At the GW (G0W0@PBEsol) level, CsKS (P4/nmm) shows a theoretical minimum vertical band gap of 3.944 eV. According to HSE, Ca₃Tl₃SeS₂Cl₃ (Cm) (+1% uniaxial deformation along [100]) has a theoretical minimum vertical band gap of 3.541 eV. According to HSE, MgCO₃ (P321) (+2% uniaxial deformation along [0001]) has a theoretical minimum vertical band gap of 7.180 eV. At the LC-ωPBE level, insoluble anhydrite (CaSO₄) (-1.6% uniaxial deformation along [100]) shows a theoretical minimum vertical band gap of 14.44 eV. According to HSE06+D3(BJ), In₂Sb₂S₃Se₃ (R3m) has a theoretical minimum vertical band gap of 1.350 eV and a harmonic average of the effective mass of holes over crystal directions of 0.694 m_e. At the HSEsol level, B₂CS (I4̄2d) shows a theoretical minimum vertical band gap of 2.134 eV. At the HSE06+D3 level, Li2TeIBr5 (Cm) (+1% uniaxial strain along [100]) shows a theoretical minimum vertical band gap of 2.813 eV, a total energy per atom referenced to zero strain of 0.272 meV per atom and a uniaxial stress (tension positive) of 0.299 GPa. According to HSE06+D3(BJ), PSeCl (R3m) has a theoretical minimum vertical band gap of 1.511 eV. According to HSE, Sc2InGaN4 (Cmmm) has a theoretical minimum vertical band gap of 1.700 eV. According to mBJ, CaMgK2I6 (Pm) (on the lattice of CaMgTl2I6) has a theoretical minimum vertical band gap of 3.899 eV. At the HSEsol level, CsO3Br (R3m) shows a theoretical minimum vertical band gap of 5.789 eV. According to TASK, ZnS (P3m1) ([0001]–[11̄00] shear strain: +5.4%) has a theoretical minimum vertical band gap of 3.744 eV. Experiment gives unstrained ZnS (β, F-43m) a band gap of 3.6 eV (0 K).